Computed values

Q: What does r²SCAN+rVV10 give for the etch step (*O)3Si(OH) + HF(g) + NH3(g) → (*O)2SiF(OH) + *OH + NH3(g) (HF breaking the Si-O back bond, with NH3 as the proton's relay) on amorphous SiO2 bearing 2.1 trimethylsiloxy groups and 2.1 OH groups per nm² (reacting Si initially has O nearest neighbors at 1.60, 1.61, 1.62 and 1.65 Å and loses its bond to the one at 1.61 Å, 1.45 nm² cell) (remark: one patch of a glass that a learned potential made; one site of one small amorphous model)?
A: The energy of the highest occupied state of the initial slab, referenced to vacuum is -7.00 eV, the E_LUMO (slab, before reaction, vs. vacuum) is -1.40 eV, the position of the slab's highest occupied electronic level after the step and loss of any gaseous product (vacuum level set to zero) is -6.95 eV and the E_LUMO − E_vac of the slab (after the step, any gaseous product desorbed) is -1.31 eV.